DFT results

crystal	case	theory	remark	ΔE_vac vs. the unmodified surface (referenced to the potential deep in the slab) [eV]
initially adsorbate-free β-Si3N4(0001) surface in a rearranged configuration, with N atoms replaced at an areal density of 0.7 nm⁻², each by 3 Cl	1.50 nm^2 surface supercell	HSE06//r²SCAN+rVV10	a rebuilt layer, which a real surface needn't reach	0.19
initially bare Si(100), with buckled dimers (p(2×2)), after adsorbing 10.2 F per nm²	1.18 nm² cell	rev-vdW-DF2//r²SCAN+rVV10	a rebuilt layer, which a real surface needn't reach; r2SCAN+rVV10 missed its lab check on level shifts	1.29
initially adsorbate-free β-Ga2O3(010) surface in a rearranged configuration, with O atoms replaced at an areal density of 7.3 nm⁻², each by 2 Cl	1.37 nm^2 surface supercell	rev-vdW-DF2//r²SCAN+rVV10	a rebuilt layer, which a real surface needn't reach	0.48
initially bare ZrO2(-111) (monoclinic phase) + 0.8 HF/nm² adsorbed	1.33 nm^2 surface supercell	rev-vdW-DF2//r²SCAN+rVV10	-	-0.09